beta-gallia, iron substituting for gallium paired with lithium substituting for gallium, charge -1, spin 2, on the Ga site with 4 O at a mean 1.84 Å and the Ga site with 6 O at a mean 2.00 Å, about C1 symmetry, nucleus: Li with 4 O at 1.83 to 2.09 Å, part of the defect, 3.4 Å from the atom with the most spin by HSE06 -> smallest-magnitude principal value of the ⁷Li hyperfine tensor -0.51 MHz, ⁷Li principal hyperfine coupling constant of intermediate magnitude -0.53 MHz, ⁷Li principal hyperfine coupling constant of largest magnitude 1.94 MHz